Simulation summary

clean, distorted cubic TaN(100) surface, surface Ta atom (bonded to 5 N, and to O of the adsorbate; 0.4 Å below the adsorbate-free surface's top heavy atom) beside reacted SiMe3(OMe) (split into C3H9Si (on N) and CH3O (on Ta)), surface coverage 0.65 nm⁻² / r2SCAN ΔSCF on r2SCAN+rVV10 geometries (remark: its lab check passed, but had no case like this; the thin slab distorts; the surface is metastable, as it has a lower form; the slab is probably too thin, so it may be 0.4 eV off; other products may be lower) / XPS chemical shift of Ta 4f7/2 from the substrate component 0.24 eV / initial-state Ta 4f7/2 chemical shift referenced to the substrate signal -0.05 eV / final-state term of ΔEB(Ta 4f7/2) relative to the substrate peak 0.29 eV